DFT results

When the (100) surface of CaAuGa [C2/m] (7.7 Å film) is calculated with HSEsol, the computed band gap is 0.00 eV.

We ran MACE-MPA-0 (machine-learned potential) on Ga on the Ge site (GaGe) (site 2 of 3) in Ge4NiPt3Y2 [C222] (1 of 12 replaced) and found that its substitution energy is -0.40 eV.

When Al3B8Ga [Fmmm] is calculated with hybrid DFT (HSE06), the computed band gap is 0.00 eV.

We ran DFT (PBEsol) on SrNi4In2 [I4/mcm] (remark: without LO-TO splitting) and found that its highest zone-center phonon is 279 cm-1.